First-principles data

compound  symmetry  system  method  remark  result
NH$_3$ adsorbed on fluorinated bixbyite Y$_2$O$_3$(111) with 3.1 bridging F per nm²  -  molecular adsorption, coverage 0.52 nm⁻²  rev-vdW-DF2//r2SCAN+rVV10  not checked against measurements  E$_{slab}$+ads − E$_{slab}$ − E$_{ads}$,free -0.97 eV
bare Ru(0001)  -  surface Ru atom (bonded to 9 Ru, and to 2 C of the adsorbate; 0.1 Å above the adsorbate-free surface's top heavy atom) beside intact adsorbed acetylacetone (enol), coverage 0.99 per nm²  RPBE ΔSCF on r2SCAN+rVV10 geometries  its lab check passed, but had no case like this  Ru 3d5/2 binding energy (referenced to the Fermi level, calibrated to one measured line) 279.73 eV; ΔBE(Ru 3d5/2) vs. the substrate peak -0.27 eV
the reaction C2H5* → CH3CH* + H* on Co/Si-terminated CoSi2(110)  -  -  harmonic transition-state theory on rev-vdW-DF2  this method missed its lab check on barriers  log10 of the forward rate constant in s⁻¹ at 200 °C 8.3; log10 of the forward rate constant in s⁻¹ at 300 °C 9.1; log10 of the forward rate constant in s⁻¹ at 400 °C 9.6; log10 of the reverse reaction rate per site in s⁻¹ at unit coverages and 300 °C 8.1
gaseous OsS  -  name: osmium monosulfide  ωB97X-D3(BJ)  -  d(Os–S) 2.067 Å
H-terminated Si(001)-(2×1) with a subsurface C neighbour (one atom, just below the reaction site)  -  reaction BH3(g) + H* → BH2* + H2(g) (exchange with a surface group; the two bonds swap partners) at a surface Si atom, 2.36 nm² supercell  transition-state theory on RPBE//r2SCAN+rVV10  not checked against measurements; a barrierless path may exist; a higher saddle may lie on the way; the saddle covers only a later part of the step; the saddle may be that of another motion  decadic logarithm of the rate per available site in 1/s, from the gas phase over the barrier, at 1 Torr and 400 °C 3.3; decadic logarithm of the rate per available site in 1/s, from the gas phase over the barrier, at 1 Torr and 600 °C 3.9
gaseous AlMe2(nBu)  -  name: butyldimethylaluminium  r2SCAN-D4//ωB97X-D3(BJ)  this method's mean absolute error is over its lab check's limit  ionisation energy (vertical) 8.61 eV
gas-phase reaction InH2(SiH3) → InH2 + SiH3  -  -  a collision-limit estimate on ωB97M-V//PBE0-D3(BJ)  not checked against measurements  log₁₀ of the upper-bound high-pressure-limit rate coefficient in s⁻¹ at 200 °C -13.0; log₁₀ of the upper-bound high-pressure-limit rate coefficient in s⁻¹ at 300 °C -7.9; log₁₀ of the upper-bound high-pressure-limit rate coefficient in s⁻¹ at 400 °C -4.4
wurtzite GaN alloyed with Be at 2.08% of the metal sites and O at 2.08% of the non-metal sites  -  stress-free, Ga$_{47}$BeN$_{47}$O SQS supercell, one configuration  DFT (PBEsol)  the same calculation in HSE06 missed its lab check  calculated band-gap energy (counting any defect levels) 1.91 eV
bare W(110)  -  trimethylaluminium adsorbed, 1.13 nm² cell, gas at 10 Pa  transition-state theory on optB88-vdW//r2SCAN+rVV10  not checked against measurements  log10 of the equilibrium site occupancy (fraction of sites) by the intact molecule at 250 °C, neglecting reactions -0.1
α-quartz SiO$_2$  P3$_2$21  $\mathrm{Si_{i}}$ center, charge +3, spin 1/2, about C1 symmetry, nucleus: O with 2 Si at 1.58 to 1.67 Å, 1.58 Å from the atom with the most spin  PBEsol on HSE06 geometries  this charge is never the stable one  a$_{iso}$(¹⁷O) -76.6 MHz; ¹⁷O dipolar hyperfine coupling T (A∥ = a$_{iso}$ + 2T) -9.04 MHz; ¹⁷O quadrupole coupling constant -4.88 MHz; net spin within the atom's Voronoi cell 0.049 electrons
(CH$_3$)$_2$CHNHCH(CH$_2$)CH$_3$ + H⁻ channel of DEA to gaseous HNiPr$_2$  -  parent molecule: diisopropylamine  CCSD(T)//ωB97X-D3(BJ)  not checked against measurements  thermodynamic threshold (T = 0 K) 3.59 eV
the reaction SiFCH3* → SiCH3* + F* on Si-terminated tetragonal WSi2(112)  -  -  harmonic transition-state theory on optB88-vdW//rev-vdW-DF2  the same calculation in rev-vdW-DF2 missed its lab check on barriers; the surface itself rearranges; a lower minimum than the products' lies just after the saddle  log10 of the reverse reaction rate per site in s⁻¹ at unit coverages and 300 °C 4.0
gaseous VCl3(SH)  -  name: trichloro(sulfanyl)vanadium  ωB97M-V//ωB97X-D3(BJ)  -  V 3d weight in the excess-electron MO of the relaxed anion 68 %; Cl 3p weight in the excess-electron MO of the relaxed anion 16 %; S 3p weight in the excess-electron MO of the relaxed anion 12 %; r.m.s. radius of the attached electron's orbital in the geometry-optimised anion 1.5 Å
a-In–Ga–Zn–O with cation ratio In:Ga:Zn = 10:1:1  -  In atom (neighbours O at 2.11, 2.16, 2.17, 2.17 and 2.23 Å; H at 2.00 Å; nearest metal In at 3.19 Å; 2.0 Å from the defect) at an O vacancy holding two H (charge 0; as two H on metals; the missing O was bonded to 4 In; nearest metals In at 2.1 Å, In at 2.2 Å, In at 2.3 Å, In at 2.3 Å and In at 3.4 Å)  LAK on r2SCAN geometries  such values missed their lab check, which had only other elements; a learned potential made the glass  quadrupole coupling constant C_Q of ¹¹⁵In 76 MHz; η (EFG) 0.58
NbVP  Pnma  r2SCAN-relaxed structure, b < a < c  r2SCAN + spin-orbit coupling  -  Fermi velocity averaged over the Fermi surface 4.07 ×10⁵ m/s
gas-phase reaction ZrCp(OiPr)3 → ZrCpH(OiPr)2 + Me2CO  -  -  ωB97M-V//PBE0-D3(BJ)  not checked against measurements; the saddle lies below the separated products  ΔH‡_298K for a single step 186.9 kJ/mol; ΔG^‡ for one step at 298 K, 1 bar 192 kJ/mol; ΔG^‡ for one step at 500 K, 1 bar 194 kJ/mol; ΔG^‡ for one step at 700 K, 1 bar 197 kJ/mol